Calculated properties

Calculations on Cd$_2$SeS (space group No. 115) with PET-OMat-S (machine-learned potential) yield an energy of mixing ΔE$_{mix}$ (reference states: CdS and CdSe, both in space group F$\bar{4}$3m) of 5.672 meV atom⁻¹.